formula; space group; method; remark; B/G; longitudinal acoustic velocity [km/s]; S-wave velocity V_S [km/s]; v_m [km/s]; θ_D [K]; theoretical minimum κ_L [W/mK]
ScRhIrGa; F-43m; r2SCAN; metallic, and in good metals electrons carry most of the heat; 2.06; 5.32; 2.89; 3.22; 390; 1.0
Ba2MgAg3Sb4; P-4m2; r2SCAN+rVV10; metallic, and in good metals electrons carry most of the heat; 2.15; 3.66; 1.96; 2.19; 216; 0.46
Tl4Nb2S11; P-1; r2SCAN+rVV10; -; 3.08; 2.51; 1.20; 1.35; 136; 0.32
Sr3Co2RuO9; P1; r2SCAN+U; -; 2.54; 6.27; 3.19; 3.58; 466; 1.3
Cu2CoGa; P4/mmm; r2SCAN; metallic, and in good metals electrons carry most of the heat; 2.57; 5.21; 2.63; 2.95; 384; 1.1
Sc3Ir2PdAl3; P-62m; r2SCAN; metallic, and in good metals electrons carry most of the heat; 5.23; 4.76; 1.86; 2.11; 243; 0.71
CaMg4Ag; Pmma; r2SCAN; metallic, and in good metals electrons carry most of the heat; 1.99; 4.83; 2.65; 2.95; 302; 0.67
BaGd2NiO5; Immm; r2SCAN+U; -; 1.98; 5.49; 3.02; 3.37; 415; 1.1